Calculated properties

Calculations on hexagonal CuBr in P6₃mc (constrained to the CuCl lattice) with TPSS yield an electron effective mass of 0.17 m0. As measured, unstrained CuBr (cubic (Td), F-43m) has an electron mass of 0.25 m_e (single crystal).

Calculations on wurtzite MgTe with PBEsol yield an electron effective mass of 0.17 m0.

Calculations on NaCl-type RbI (under 1 GPa pressure) with PBEsol yield an electron effective mass of 0.31 m0. As measured, RbI (Fm-3m) at ambient pressure has an electron mass of 0.72 m_e (polaron mass, cyclotron resonance).

With LDA, we obtain for AlN an electron effective mass of 0.31 m0.